Simulation summary

| Compound | Symmetry | Case | Theory | Remark | Result |
|---|---|---|---|---|---|
| Si$_6$Ti$_2$V | C222, No. 21 | - | LDA | doubtful: it includes the strain energy of another functional's geometry | formation energy -0.6 eV/atom |
| MgHg3SeTe3 | R3m | - | r2SCAN | - | volume 34 Å³/atom |
| AgO$_8$ScTe$_2$ | Cmmm, No. 65 | (010) surface plane, 10.7 Å film | HLE16 | - | calculated band gap 0.4 eV |
| rutile vanadium dioxide | P4$_2$/mnm, No. 136 | (101) surface plane, 4.8 Å film | PBEsol+DMFT | - | largest lasting moment of a d shell in the paramagnet 0.604 μB; largest instantaneous moment of a d shell 1.596 μB; mass enhancement of the quasiparticles 1.830 |